{"formula": "Si-terminated PtSi(011) surface with one Si atom at 5.1 Å depth replaced by Ge", "case": "lattice parameters b < a < c", "xc": "BEEF-vdW on rescaled rev-vdW-DF2 geometries", "remark": "the same calculation in rev-vdW-DF2 missed its lab check on pure metals", "substitution energy (Ge taken from solid Ge, Si returned to solid Si) [eV]": 0.46}
{"formula": "TiO2 in its rutile form", "case": "monodomain P1 phase at 0 K, epitaxially strained in the (101) plane to match MoO2, ideal rutile parent axes, fixed-strain conditions", "xc": "GGA-PBEsol", "remark": "the same calculation in r2SCAN+rVV10 missed its lab check; undoped rutile TiO2 comes out much too soft", "permittivity between fields of ±1 MV/cm (normal to the film)": 138, "polarization induced by 1 MV/cm (normal to the film, in the stiffer sense) [μC/cm²]": 12.05, "energy density stored at 1 MV/cm (normal to the film, in the stiffer sense) [J/cm³]": 6.05}
{"formula": "amorphous Si3N4 with 4.3 NH2 and 4.3 NH per nm²", "case": "WF6 adsorbed, 1.16 nm² cell, gas at 10 Pa", "xc": "transition-state theory on HSE06-D3(BJ)//r2SCAN+rVV10", "remark": "not checked against measurements; one patch of a glass that a learned potential made; the adsorbed molecule has a nearly broken bond; the slab has a lower form", "log10 of the equilibrium fractional coverage by the intact molecule, ignoring reactions (250 °C)": -3.9}
{"formula": "C54 TiSi2(001) under a thin melt-quenched SiOCH layer", "case": "layer of 53 atoms per nm², mean of 2 samples, 157 Å² surface cell, with a the shortest axis and c the longest", "xc": "r2SCAN meta-GGA", "remark": "not checked against measurements; a learned potential made the layer; the bare face reconstructs in this cell", "fraction of reflected electrons that keep their in-plane wavevector": 0.31, "fraction of electrons reflected into another band": 0.55}
{"formula": "polar orthorhombic (Pca21) ZrO2 with Sr on 3.12% of the cation sites and compensating vacancies on 1.56% of the O sites", "case": "clamped to the polar phase's (001) plane at +3% biaxial strain, in its own lowest orientation, one quasi-random Zr31SrO63 cell", "xc": "HSE06 on r2SCAN+rVV10 geometries", "remark": "not checked against measurements", "calculated band gap (counting any defect levels) [eV]": 5.10}
{"formula": "surface reaction Me-amd(ads) + CH3OH(ads) → HMe-amd(ads) + CH3O(ads) on Rh(111)", "case": "HMe-amd: N,N'-dimethylacetamidine, Me-amd: N,N'-dimethylacetamidinate", "xc": "r2SCAN+rVV10//rev-vdW-DF2", "remark": "the same calculation in rev-vdW-DF2 missed its lab check; the slab's lower magnetic state isn't used", "activation barrier from the separately adsorbed reactants [eV]": 0.14}
{"formula": "bare Cu(111) surface", "case": "Sb atom (bonded to 3 C, and to 3 Cu of the surface) of intact adsorbed SbMe3, at a coverage of 1.14/nm²", "xc": "RPBE ΔSCF on r2SCAN+rVV10 geometries", "remark": "not checked against measurements", "core-level Sb 3d5/2 binding-energy shift (relative to Sb bonded to 3 C in gaseous SbMe3, after adding the adsorbate-free surface's work function) [eV]": -0.66}
{"formula": "acetic acid adsorbed on GaN(0001), with OH on three in four of the top Ga atoms and H2O on the rest", "case": "molecular adsorbate, areal density 0.95 nm⁻²", "xc": "ωB97M-V//r2SCAN+rVV10", "remark": "not checked against measurements; the slab has an unscreened polarization field; the surface is metastable, as it has a lower form", "adsorption energy (negative if bound) [eV]": -0.78}
{"formula": "CH3NCH2* → CH3NCH* + H* on the Al-terminated Al3Ti(110) surface", "xc": "rev-vdW-DF2", "remark": "this method missed its lab check", "activation barrier from the adsorbed reactant [eV]": 0.51, "energy of the transition state relative to the gas-phase reactant [eV]": -0.86}
{"formula": "In-Ga-Zn oxide (amorphous, 2:2:1 metal atomic ratio)", "case": "Ga atom (bonded to 4 O at 1.84 to 1.86 Å), no defects, quench #8", "xc": "r2SCAN with semicore states", "remark": "such values missed their lab check; a learned potential made the glass", "quadrupole coupling C_Q of ⁷¹Ga [MHz]": 14.7}
{"formula": "As1 In1", "sg": "F-43m", "case": "Frank partial bounding an extrinsic stacking fault, b = 1/3⟨111⟩, line direction ⟨110⟩, stacking fault on (111), lowest-energy core structure found, dislocation dipole array with core separation 22 Å", "xc": "r2SCAN meta-GGA", "remark": "not checked against measurements", "lowest change in an atom's Voronoi volume from the bulk (at the As core) [%]": -11.7, "highest change in an atom's Voronoi volume from the bulk (at the As core) [%]": 12.2}
{"formula": "Si(111), with one H on each top Si atom, after adsorbing 3.5 H per nm²", "case": "1.15 nm² cell", "xc": "HSE06//r2SCAN+rVV10", "remark": "a rebuilt layer, which a real surface needn't reach; r2SCAN+rVV10 missed its lab check on level shifts", "shift of the vacuum level from the unmodified surface (against the potential deep in the slab) [eV]": 0.14}